We ran DD-RSH-CAM on Co on Al's site in InAlP2 in P-4m2 (remark: this charge state isn't settled) and found that its distance from the Co atom to its nearest neighbour, P (charge 0) is 2.42 Å, its displacement of the Co atom from the lattice site (charge 0) is 0.02 Å, its distance from the Co atom to its nearest neighbour, P (charge -1) is 2.43 Å and its displacement of the Co atom from the lattice site (charge -1) is 0.00 Å.
When an O atom (bonded to 2 In and 2 Zn; 3.81 Å from the defect) at interstitial H (charge +1; as a hydroxyl; nearest metals Zn at 2.4 Å, In at 2.5 Å, In at 2.6 Å, In at 2.7 Å and Zn at 2.8 Å) in amorphous In-Zn oxide (In:Zn = 2:1) is calculated with LAK on r2SCAN geometries (remark: such values missed their lab check; a learned potential made the glass), the quadrupole coupling C_Q of ¹⁷O is 2.16 MHz.
We ran r2SCAN on decohesion between adjacent (100) planes in Rh2Si in Pnma (Co2Si-type structure, axes b < a < c, cut between atomic planes 0.72 Å apart, with Rh outermost on both sides) (remark: not checked against measurements) and found that its relaxed work of separation (both faces together, in the 1×1 cell) is 4.53 J/m², its rigid work of separation (both faces together, unrelaxed) is 5.01 J/m², its peak traction (in rigid separation) is 29.9 GPa, its opening at the peak traction is 0.6 Å and its rigid work of separation per broken bond is 0.53 eV.
We ran r2SCAN with semicore states on an O atom (bonded to 1 In and 2 Ga at 1.85 to 2.14 Å) in amorphous In-Ga oxide (In:Ga = 3:1) (defect-free, quenched sample 7) (remark: such values missed their lab check; a learned potential made the glass) and found that its quadrupole coupling C_Q of ¹⁷O is 5.24 MHz.
We ran RPBE//r2SCAN+rVV10 on the reaction I(g) → I(surface) on initially bare Au(100), after adsorbing 11.9 I per nm² (1.34 nm² cell) (remark: r2SCAN+rVV10 missed its lab check; a lower structure may exist; a rebuilt layer, which a real surface needn't reach) and found that its mean reaction energy (from zero up to this coverage) is -1.32 eV.
When interstitial As in alpha-quartz GeO2 in P3121 (in the lowest form on its migration path) is calculated with HSE06 (remark: a rival form or path lies close; not checked against measurements), the lowest principal value of the elastic dipole (positive if it expands the crystal) (charge -1, Fermi level at the valence band top) is 5.1 eV, the middle principal value of the elastic dipole (positive if it expands the crystal) (charge -1, Fermi level at the valence band top) is 6.2 eV and the highest principal value of the elastic dipole (positive if it expands the crystal) (charge -1, Fermi level at the valence band top) is 13.6 eV.
When a single In adatom on hydroxylated monoclinic HfO2(-111), with 2.3 terminal OH and 2.3 bridging OH per nm² (unreacted with the surface) is calculated with r2SCAN+rVV10 (remark: this method missed its lab check), the binding energy against the free atom (positive if bound) is 1.61 eV.
When an N atom (in C11H24HfN3; bonded to 2 C and Hf; accepting an H bond from O; one of 2 alike) of reacted HfCp(NMe2)3 (turned into C11H24HfN3 (with H from the slab, on O)) on Ge(100)-(2×1) slab with one OH at the same end of every dimer in a row and one H at the opposite end (coverage 0.78 per nm²) is calculated with r2SCAN+rVV10 (remark: other products may be lower), the shortest bond length N-C is 1.45 Å, the longest bond length N-C is 1.46 Å, the bond length N-Hf is 2.17 Å, the hydrogen-bond length from H to its acceptor (accepted from O) is 1.77 Å and the height above the adsorbate-free surface's top heavy atom is 1.2 Å.
When Ge on In's site in InAl3P4 in P-43m (an ordered alloy, in the growth that favours it most, with chemical potentials relative to the elements of 0 eV for Ge and -0.71 eV for In) is calculated with r2SCAN with HSE06 band edges (remark: not checked against measurements), the formation energy with Fermi level at valence band top (charge +1) is -1.24 eV, the formation energy with Fermi level at valence band top (charge -1) is 3.36 eV and the formation energy with Fermi level in mid gap is -0.04 eV.
We ran r2SCAN on CaO in Fm-3m (in tension along [100], other stresses relaxed) and found that its volume change (at 1% tensile strain) is 0.6 %, its volume change (at 2.5% tensile strain) is 1.5 %, its volume change (at 5% tensile strain) is 3.1 % and its volume change (at 7.5% tensile strain) is 4.7 %.
We ran PBEsol with a finer k-mesh on r2SCAN+rVV10 geometries on a shorted capacitor of wurtzite Al0.67Sc0.33N (0001) on Pt(111) and under Pd(111) (8 cation planes thick, ordered alloy with zigzag chains of the rarer cation, fcc Pt and fcc Pd strained to fit the film, abrupt single-domain model, at the bottom electrode) (remark: the same calculation in r2SCAN+rVV10 missed its lab check; includes any change in the interface's bonding) and found that its change in the electron barrier on polarization switching (pointing away from the electrode minus toward it) is -0.31 eV.
When a short-circuited Pt(111)/wurtzite AlN(0001)/Pt(111) capacitor (8 cation planes thick, fcc Pt strained to fit the film, abrupt single-domain model, with 2/3 N added for each outermost cation at its top interface, polarized away from the top interface, at the interface that the polarization points away from) is calculated with r2SCAN+rVV10 (remark: not checked against measurements; an electrode reconstructed), the distance from the film's outermost cations to the electrode's first plane is 5.13 Å, the buckling of the electrode's first plane is 0.09 Å, the Bader charge of the nearer half of the electrode is 0.71 e/nm², the mean Bader charge of the film's outermost N is -1.13 e and the greatest height of the film's N beyond its outermost cations is 3.02 Å.
When the gas-phase dissociation Nb(O)Et3 → NbEt3 + O is calculated with r2SCAN-D4//ωB97X-D3(BJ) (remark: not checked against measurements), the bond dissociation energy at 0 K is 7.93 eV.
When solid B3S3Br3 (SMILES BrB1SB(Br)SB(Br)S1) (molecular crystal, space group P21/c, 4 formula units per primitive cell) is calculated with rev-vdW-DF2, the density is 2.764 g/cm³, the lattice constant along the unique axis is 3.999 Å and the lowest optical phonon wavenumber at Γ is 15 cm-1.
We ran RPBE on r2SCAN+rVV10 geometries on single V atom on Se-deficient freestanding monolayer GaSe, one Se atom removed from the top surface (remark: not checked against measurements; assumes that the spin changes freely; leaving the opening costs more) and found that its barrier to pass through the sheet from its deepest site is 2.55 eV.
We ran RPBE on r2SCAN geometries on one impact of a neutral 50 eV Ar atom on pristine Si(100) in the p(2×2) asymmetric-dimer structure (incident along the normal, on a line that passes 1.79 Å from Si at the top and 0.84 Å from Si 1.4 Å below the top, slab at 0 K) (remark: not checked against measurements; not converged with the k-mesh; one trajectory, not a mean) and found that its lasting energy change (of the relaxed slab and whatever left it, at rest, over the untouched slab and the free projectile) is 10.31 eV.
We ran rev-vdW-DF2 on K adatom defect on a suspended 1T-SnSe2 monolayer (remark: a shallow level, mostly set by the cell's size; depends on the cell's size; such values missed their lab check) and found that its transition level above valence band (+1/0) is 0.42 eV, its transition level below conduction band (+1/0) is 0.29 eV and its transition level relative to the vacuum level (+1/0) is -5.75 eV.
When a Cl atom (in Cl2HSi; bonded to Si; accepting an H bond from O; one of 2 alike) of reacted SiHCl3 (split into Cl2HSi (on O) and Cl (on La)) on hydroxylated hexagonal La2O3(0001) with a surface OH concentration of 10.0 × 10¹⁴ cm⁻² (coverage 0.83 per nm²) is calculated with HSE06 ΔSCF on r2SCAN+rVV10 geometries (remark: its lab check passed, but had no case like this; one of several forms of this termination; the surface is metastable, as it has a lower form; other products may be lower; a little less sure, as it converged slowly), the core-level Cl 2p3/2 binding energy (from the vacuum level of the adsorbate-free surface, calibrated to one measured line) is 204.01 eV.
When an H atom (of a hydroxyl; nearest O at 0.973 and 1.93 Å; its O has In at 2.26 Å (which has 6 O), In at 2.37 Å (6 O), In at 2.39 Å (5 O)) at interstitial H (charge -1; as a hydroxyl; nearest metals Zn at 2.6 Å, In at 2.7 Å, Ga at 2.8 Å, In at 2.9 Å and In at 2.9 Å) in amorphous In-Ga-Zn oxide (In:Ga:Zn = 5:1:6) is calculated with LAK on r2SCAN geometries (remark: such values missed their lab check, which had only other elements; a learned potential made the glass; it may ionize in a larger cell; metals trap two of the electrons, and in HSE06 such forms are almost never as stable as charge +1), the quadrupole coupling C_Q of ²H is 0.272 MHz and the field-gradient asymmetry η is 0.01.
We ran r2SCAN+rVV10//rev-vdW-DF2 on Hacac adsorbed on Al/Cu-terminated η2-CuAl(001) (axes b < c < a) (Hacac: acetylacetone (enol)) (remark: the same calculation in rev-vdW-DF2 missed its lab check) and found that its adsorption energy (negative if bound) is -2.57 eV and its formation energy (against CH4(g), H2O(g) and H2(g)) is 3.46 eV.
When chlorine loss from adsorbed TiCl4 (TiCl4* → TiCl3* + Cl*) on the Si-terminated C54-TiSi2(111) slab carrying 3.7 preadsorbed N(CH3)2/nm² (1.36 nm² cell) is calculated with r2SCAN+rVV10//rev-vdW-DF2 (remark: the same calculation in rev-vdW-DF2 missed its lab check on clean surfaces' barriers; the surface itself rearranges; the layer rearranges into a higher form than its reference, and a lower one may exist), the activation barrier from the adsorbed reactant is 1.17 eV and the energy of the transition state relative to the gas-phase reactant is 0.41 eV.
We ran RPBE//rev-vdW-DF2 on the reaction ScCp2Cl* → ScCp2* + Cl* on Sc/Si-terminated ScSi(010) (axes c < a < b) (remark: this method puts whole depositions too far uphill) and found that its reaction energy (each species adsorbed separately) is -0.18 eV.
When In–N bond cleavage in In(NH2)2(NH3)-NHIn(NH2)2(NH3) (a cluster model of InN) by HF in aqueous solution (3 further explicit waters, etchant at 1 mol/L, a path on which the metal first binds the new group) is calculated with LC-ωPBE-D3(BJ)/SMD//B3LYP-D4 (remark: this method missed its lab check; the metal has fewer neighbors than in many solids, so may react far more easily than its film; the metal may hold too few waters; ωB97M-V's barriers on metals are below measured ones; forms with a further bridge, which can be much lower, were left out), the Gibbs energy barrier at 25 °C (largest rise from the reactants or any minimum reached first) is 52.4 kJ/mol and the log10 of the Eyring rate per bond in s⁻¹ (25 °C, 1 mol/L of etchant) is 3.6.
We ran harmonic transition-state theory on RPBE//rev-vdW-DF2 on Al(CH3)3* → Al(CH3)2* + CH3* on Br-precovered, Al-terminated Al3Ta(110) (7.2 Br/nm²) (1.4 nm² cell) (remark: the surface itself rearranges; the layer rearranges into a lower form than its reference; the layer has a lower arrangement that the search missed; counts from the reactant's rearranged layer; may include a further rebuilding of the surface; the reactant is unbound in this method, so this means little) and found that its log10 of the forward rate constant in s⁻¹ (200 °C) is 6.2, its log10 of the forward rate constant in s⁻¹ (300 °C) is 7.1 and its log10 of the forward rate constant in s⁻¹ (400 °C) is 7.7.